First-principles data

In5Al3P2Sb6 (space group Pm, #6), neutral antisite In on the Sb sublattice (In(Sb)) (site 4 of 6), 32-atom host supercell
functional: DFT (PBEsol)
remark: doubtful
total spin moment ms of the cell: 0.149 μ_B
maximum local spin moment: 0.009 μ_B